Calculated properties

compound; symmetry; system; method; remark; result
amorphous In-Ga-Zn-O (In:Ga:Zn = 1:2:1); -; "metal with a share of the trapped electrons at an O vacancy holding one H (charge -1; with two electrons trapped on metals)"; LAK ΔSCF on r²SCAN geometries; "not checked against measurements; a learned potential made the glass; some sites may ionize in a larger cell; some sites aren't minima in HSE06; some sites include a lasting rearrangement of the glass; most sites are probably less stable than at charge +1"; "1-standard-deviation spread of the Ga 2p XPS chemical shift over the 21 sites at which that atom is gallium 0.19 eV; 1-standard-deviation spread of the In 3d XPS chemical shift over the 22 sites at which that atom is indium 0.27 eV"
unpassivated (110) face of rutile-structured SnO2; -; ordered monolayer of the phosphonic acid C12H24F3O3P (R-PO(OH)2 → RPO3H* + H*, R = 12,12,12-trifluorododecyl, H* on a surface anion); rev-vdW-DF2; "not checked against measurements; sensitive to the slab's thickness; a small difference, which magnifies errors; at one density or more, a proton has passed between the heads, so the equation gives their average form; at one density or more, protons moved, so the layer isn't quite the equation's product"; incremental reaction energy per added molecule (2.33 → 3.11 nm⁻², negative if exothermic) -3.0 eV
(0001)-oriented β-Si3N4 with 6.0 NH2 and 6.0 NH surface species per nm²; -; band of the symmetric N-H stretch of hydrogen-bonded NH2 bonded to Si (one mode per cell) at the reacting site after the step N-H* + Si(nPr)(OMe)3 → N-Si(nPr)(OMe)2* + MeOH, A_cell = 1.5 nm²; GGA-PBEsol; "such values missed their lab check in r2SCAN+rVV10; the product may have lower forms"; harmonic frequency ω 3357 1/cm
gas-phase ligand exchange Ir(hfac)(CO)2 + Si2H6 → IrH(CO)2 + CF3C(O)CHC(CF3)OSiH2SiH3; -; hfac: hexafluoroacetylacetonate; r²SCAN-D4//ωB97X-D3(BJ); not checked against measurements; enthalpy of reaction at 298 K 159.0 kJ mol⁻¹
first transition state in the aqueous cleavage of the Si-Si bond of SiH2-SiH2 in the ring SiH2(SiH2)5 (a cluster model of amorphous silicon) by HF2⁻; -; "3 further explicit waters, etchant at 1 mol/L, associative path; at this point: Si-F forms and 2 H transfers"; B3LYP-D4/C-PCM; -; "length of the Si–Si bond to the leaving group 2.419 Å; abs(ν_imag) 161 1/cm; r(Si–F, forming) 2.144 Å; ∠(forming bond, bond to LG) 177 °"
interstitial H in amorphous InGaZnO4 of low density (5.24 g/cm³); -; 168-atom sample no. 6; r²SCAN + transition-state theory; "a learned potential made the glass; the activation energy is too high, to judge by measurements"; log10 diffusion coefficient (cm²/s) of the defect with charge +1 at T = 100 °C -20.9
alpha-aluminum(III) oxide; R-3c; C_Al–Si_Al pair, charge state -1, total spin 1/2, approximate point group C1; HSE; -; "total net spin on aluminum atoms 0.02 electrons; total net spin on carbon atoms 0.71 electrons; total net spin on oxygen atoms 0.26 electrons; total net spin on silicon atoms 0.01 electrons"
reaction H2* → 2 H* on Al-terminated θ-CuAl2(001) precovered with 4.8 N(CH3)2 per nm²; -; lateral cell area: 1.46 nm²; rev-vdW-DF2; "this method missed its lab check on clean surfaces' barriers; the surface itself rearranges; the search may have missed a lower arrangement of the layer"; "forward activation barrier from the adsorbed reactant 0.90 eV; reverse activation barrier from the separately adsorbed products 0.87 eV; apparent activation energy relative to the gas-phase reactant 0.84 eV; transition-state energy relative to that on the clean surface, both referenced to the gas phase 0.26 eV"
3C-carborundum; F-43m; P_Si–Va_C pair, 3C polytype, charge +2, spin 1/2, about C3v symmetry, nucleus: C with 1 P at 1.82 Å and 3 Si at 1.91 Å, 1.82 Å from the atom with the most spin, mean of 3 alike; r²SCAN on HSE06 geometries; in a test radical the isotropic part was over 25% off the all-electron value; "¹³C isotropic hyperfine parameter a_iso 20.1 MHz; ¹³C anisotropic hyperfine parameter b (A∥ = a + 2b) 5.71 MHz"
Al(N(CH3)2)2(CH3O) adsorbed on Al-terminated D023-ZrAl3(110); -; -; rev-vdW-DF2; this method missed its lab check on binding energies; "harmonic free energy of adsorption at 10 Pa and 200 °C -1.71 eV; harmonic free energy of adsorption at 10 Pa and 300 °C -1.36 eV; harmonic free energy of adsorption at 10 Pa and 400 °C -1.01 eV"
aqueous reaction H3PO4 + H8O7Si5 (SMILES O[Si]12O[SiH2]O[SiH](O[SiH2]O1)O[SiH2]O2) → H2O + H9O10PSi5 (SMILES O=P(O)(O)O[Si]12O[SiH2]O[SiH](O[SiH2]O1)O[SiH2]O2); -; solutes in molecular (undissociated) form, 1 M in pure water, implicit solvation only; ωB97M-V/SMD//B3LYP-D4; checked against only a few measurements; "reaction free energy at 25 °C 16.3 kJ mol⁻¹; ΔE_elec of reaction -7.8 kJ mol⁻¹"
amorphous InZnO_x (In/Zn = 2/1); -; "18 non-hydroxyl O atoms (those within 4 Å of the defect) at an O vacancy holding two H (charge +2; as one H on metal and a hydroxyl; the missing O was bonded to 4 In; nearest metals In at 1.9 Å, In at 2.0 Å, In at 2.4 Å, In at 2.6 Å and In at 3.3 Å)"; r²SCAN; "not checked against measurements; a learned potential made the glass; includes a lasting rearrangement of the glass; without the cell's charged background, about 0.2 eV higher per unit of positive charge"; mean initial-state ΔE_B(O 1s) relative to the same atoms with no defect 0.17 eV
antipolar Pbca phase of ZrO2 with Sr and Ta substituted on 3.12% and 6.25% of the cation sites, respectively; -; zero pressure, one Zr29Ta2SrO64 SQS; HSE06 on r²SCAN+rVV10 geometries; not checked against measurements; calculated VBM–CBM gap (counting any defect levels) 5.11 eV
an extra He atom in amorphous Ta4N5; -; mean over cells; r²SCAN on a learned potential's geometries; a learned potential made the glass; ⟨l⟩ along the easiest endless path 2.5 Å
gaseous CoCp(SMe2); -; name: (cyclopentadienyl)(dimethyl sulfide)cobalt; ωB97M-V//ωB97X-D3(BJ); -; ΔE_relax (cation, neutral geometry → cation geometry) -0.10 eV
amorphous In-Ga-Zn oxide (In:Ga:Zn = 3:1:1); -; "In atom (bonded to 5 O; 3.99 Å from the defect) at an O vacancy (charge 0; the missing O was bonded to 2 In, 1 Ga and 1 Zn; nearest metals Ga at 1.4 Å, In at 2.0 Å, In at 2.2 Å, Zn at 2.6 Å and Ga at 3.2 Å)"; LAK on r²SCAN geometries; "such values missed their lab check, which had only other elements; a learned potential made the glass; it may ionize in a larger cell"; indium-115 quadrupolar coupling C_Q 215 MHz
surface-fluorinated monoclinic HfO2(-111) (F coverage: 18.3 atoms/nm²); -; "top Hf atom (originally bonded to 6 F; already out on the surface, 6.3 Å from its lattice site) carrying 2 NH2 (the surface has 2 F fewer), rebuilt surface, 1.31 nm² simulation cell"; r²SCAN+rVV10; "the surface has many rebuilt forms, and lower ones may exist; the surface is metastable, as it has a lower form"; "Hf Bader charge 2.73 e; total Bader charge of the ligands -1.10 e; Δz(Hf), outward positive -0.71 Å; minimum Hf-surface bond length 2.18 Å; number of surface bonds retained by the Hf atom 2"
hexagonal tantalum(III) nitride; P-62m; C hopping between interstitial positions, stable site: C on an N site with the N kicked out, topmost saddle of the 3D hopping network, C next to 1 N; r²SCAN; -; "energy ħω of the lower of the two C modes transverse to the diffusion path (frozen lattice) 100 meV; upper local-mode energy ħω_⊥ of carbon transverse to the path (frozen host) 121 meV"
diffusion of Si along the coincidence interface between Rh(111) and Ti-terminated TiN(111); -; periodic interface cell with 16:13 surface cells, 13.9° between the lattices, TiN strain -0.4% × -0.4%; GGA-PBEsol; "the same calculation in r2SCAN missed its lab check; an idealized interface"; "Si–V pair migration energy along [-101] (Rh sites) 1.63 eV; Si–V pair migration energy along [1-21] (Rh sites) 1.63 eV"
Pd2Si; P-62m; interstitial Au; r²SCAN; not checked against measurements; Au defect formation energy (reference: elemental bulk Au) 0.68 eV
thermal ALD of TiSi2 on Si/Ti-terminated C54-TiSi2(131) (axes a < b < c) from TiI4, then SiHCl3, then H2; -; doses: 10 Pa for 2 s then 100 Pa for 10 s then 100 Pa for 10 s, with 5 s purges; a mean-field microkinetic model on optB88-vdW//rev-vdW-DF2 (worse than guessing on published processes); "this model missed its lab check; some by-products' volatility is assumed; self-limited growth, off the film's composition"; "net Si gain per ALD cycle at a substrate temperature of 300 °C 0.22 atoms/nm²; net Ti gain per ALD cycle at a substrate temperature of 300 °C 0.21 atoms/nm²"
cubic titanium(III) nitride; Fm-3m; (100) cleavage with Si replacing N atoms at the fracture plane, Si at 2.79 atoms per nm² = 1 per 4 primitive cells of the plane, no net charge, fracture between atomic planes spaced 2.12 Å, Ti+N-terminated on both sides; r²SCAN; not checked against measurements; "change in the work of rigid separation from the pure host value, per silicon atom -1.37 eV; maximum traction under rigid separation 26.3 GPa; relative change in peak traction with respect to the pure crystal -17.8 %"
a Si dangling bond (backed by two Si and one O) near the interface of HfSiO4 on Si(001); -; 0.6 Å into the Si from interface 2, the lower (001) face of Si against HfSiO4, total charge 0, reaction: Si-H + HF → Si-F + H2; HISS; "one path at one site in one model; an end point may not be fully relaxed; the path dips below its start; not checked against measurements"; relative energy of the initial configuration (zero: neutral passivated defect alone + gaseous HF) -0.13 eV
Si dangling bond back-bonded to three O atoms near the interface of SiO2 on Si0.75Ge0.25(110) strained to Si; -; 4.3 Å into the amorphous SiO2 from interface 2, total charge 0, reaction: Si-H + NH3 → Si-NH2 + H2; HISS; "one path at one site in one model; an end point may not be fully relaxed; may include a change elsewhere in the stack; more than one step, with one saddle converged; the path dips below its end; not checked against measurements"; barrier height for the reverse reaction 1.76 eV
(0001) slab in vacuum with 7 cation layers cleaved from bulk wurtzite AlN (space group P6_3mc); -; 2×2 periodicity with 3 × (OH⁻ on the positive-polarization face + H⁺ on the negative-polarization face), In_Al doping of 1 per 33 Å² cell in the outermost cation layer at the negative-polarization face; r²SCAN+rVV10; not checked against measurements; solution energy (taking up wurtzite InN and giving off wurtzite AlN) 0.719 eV per In
cubic SrTiO3 (Pm-3m) containing 6.2×10²⁰ cm⁻³ substitutional La on Sr sites (3.7% site fraction); -; regularly spaced neutral dopants, constrained to the pristine r2SCAN cell, no SO coupling; LAK on r²SCAN geometries; "not checked against measurements; forms that distort the whole host were lower"; "dopant-induced energy shift of the lowest-lying state split from the valence-band edge -0.095 eV; spectral weight in the lowest-energy level arising from valence band edge splitting 8 %; energy shift upon doping of the second-lowest component of the split valence band maximum -0.031 eV; share of the valence-band-edge spectral weight in the second-lowest split level 91 %"
hexagonal rhenium; P6_3/mmc; free-standing [0001] NW (diameter 1.25 nm), 37 atoms/cell; r²SCAN; not checked against measurements; "formation energy per atom relative to the parent bulk crystal at 0 K 0.964 eV/atom; (E − E_bulk)/A at 0 K (A the nominal surface area) 3.27 J/m2"
wurtzite aluminium nitride; -; B_Al–Zr_Al pair, charge -1, spin 1, about Cs symmetry, nucleus: N with 1 B at 1.45 Å, 2 Al at 1.91 Å and 1 Zr at 2.13 Å, 2.13 Å from the atom with the most spin; r²SCAN on HSE06 geometries; sensitive to the k-mesh; local spin population from Voronoi analysis 0.082 electrons
Aurivillius-phase strontium bismuth tantalum oxide; Cmc2_1; Mg_i; DD-RSH-CAM; "a further charge may be stable; a lower state may be missing; this method missed its lab check"; "highest thermodynamically stable charge state 2 e; lowest stable charge state q 0.00 e"
reaction of the F⁻ anion with SiH2F–GeH3 (model compound for SiGe) that cleaves the Si–Ge linkage in water; -; 3 added explicit waters, c(etchant) = 1 mol/L, along the associative path; PBE0-D3(BJ)/SMD//B3LYP-D4; "this method missed its lab check; no saddle was found, so a constrained structure stands in for it"; ΔG‡ for Si-O bond formation via TS3 measured from the separated reactants at 25 °C 41.3 kJ mol⁻¹
bixbyite In2O3; Ia-3; C on O's site next to F on O's site, charge -1, C1 symmetry, local vibrational mode: the 2nd highest of 3; r²SCAN; "its lab check passed, but had no case like this; may lie within the host's longitudinal optical band"; "harmonic frequency ω 663 1/cm; harmonic vibrational wavenumber after ¹²C → ¹³C isotopic substitution of the defect's C 651 1/cm; harmonic wavenumber ν̃ with a nearby oxygen-16 atom replaced by oxygen-18 657 1/cm"
cubic niobium(III) nitride; Fm-3m; tensile axis ∥ [211], all other σ_ij = 0; GGA-PBEsol; "the same calculation in r2SCAN missed its lab check; in r2SCAN the structure is unstable, or nearly so, even before it's strained; earlier instabilities weren't tested"; ideal tensile strength (ITS, first local maximum in true stress) 41.2 GPa